First-principles data

According to PBEsol on HSE06 geometries, a nearest-neighbor Ca_Zr–Si_Zr pair in monoclinic zirconium oxide in P2_1/c (charge -1, spin 1/2, about C1 symmetry, nucleus: Zr with 7 O at 2.07 to 2.26 Å, 2.26 Å from the atom with the most spin) (remark: this charge is never the stable one; the isotropic part is numerically unsure by about 3 MHz; the isotropic part lacks core polarization) has a ⁹¹Zr isotropic hyperfine coupling constant of 9.21 MHz.